We ran SG4 on Sr₂SH₂ (#164) and found that its transverse speed of sound in a polycrystal is 2.880 km/s and its elastic Debye temperature is 347.3 K.
When BaLaSe₂F (#129) is calculated with GGA-PBEsol, the volume is 27.4 Å³/atom.
We ran TM on PtCo2Cu2Al5 (C2/m) (remark: doubtful: it includes the strain energy of another functional's geometry) and found that its energy of formation is -0.43 eV/atom.
When KAg₂PCl₆ (#146) (biaxial ε∥ = +1%, (0001) plane) is calculated with GGA-PBEsol, the calculated smallest direct gap is 2.678 eV.
When InMnGaCl₆ (#149) (antiferromagnetic order between adjacent (101̄1) planes) is calculated with r²SCAN, the largest spin moment on one atom is 4.492 μB.
We ran rev-vdW-DF2 on PtN2O2 (R-3m) (-1.2% uniaxial strain along [1-100]) and found that its onset of strong absorption (10 per μm) is 2.212 eV, its reflectance at 589 nm is 27.34 %, its refractive index at 589 nm is 3.183, its extinction coefficient at 589 nm is 0.160, its refractive index at 193 nm is 1.480 and its extinction coefficient at 193 nm is 0.990.
We ran GGA-PBEsol on Pb₆Se₅ (#12) and found that its volume is 29.3 Å³/atom.
When C₇H₇NO₂Te₄ (#14) is calculated with revM06, the calculated smallest direct gap is 3.179 eV.